Simulation summary

SnSi3 [P-3m1], +3% uniaxial strain along [0001] by MS0 → volume 24.0 Å³/atom
tetragonal GaZrCa [P4/nmm] by DFT (PBEsol) → volume 24.7 Å³/atom
triclinic HgCdMgSeTe2 [P1] by DFT (PBEsol) (remark: doubtful: it relaxed to a cell whose proportions differ from the given one's by over 8%) → volume 31.6 Å³/atom
orthorhombic AlGaZr [Pmma] by hybrid DFT (HSE06) → volume 17.7 Å³/atom
tetragonal Sc2Y2CAs2 [I4/mmm] by DFT (PBEsol) → volume 19.6 Å³/atom
MgBe2ZnSe4 [P-42m] by DFT (PBEsol) → volume 20.3 Å³/atom
orthorhombic Ga3InAs4 [Pmm2], under biaxial strain of +1% in the (010) plane by DFT (LDA) → volume 23.8 Å³/atom
monoclinic BiAu2In [Pm], 8 GPa by DFT (r2SCAN) → volume 21.2 Å³/atom
monoclinic Hg4Be2TeSe5 [Cm], under biaxial strain of -4.5% in the (001) plane by hybrid DFT (HSE06) → volume 23.9 Å³/atom
cubic GaLiC [F-43m] by WC → volume 10.4 Å³/atom
tetragonal Sn2Ir2Sm [I4/mmm] by hybrid DFT (HSE06) → volume 22.1 Å³/atom
Si3Ge3N8 [R-3m] by hybrid DFT (HSE06) → volume 9.0 Å³/atom